- Si-N bond-breaking reaction in wet etching of silicon nitride (modeled as a Si(OH)2F-NHSiH3 cluster) by aqueous HF2⁻ with NH4⁺, associative mechanism, 3 additional explicit waters, preformed etchant complex at 1 mol/L: ωB97M-V/SMD//B3LYP-D4 (remark: this method missed its lab check) electronic energy of the product complex relative to the separated reactants -112.6 kJ/mol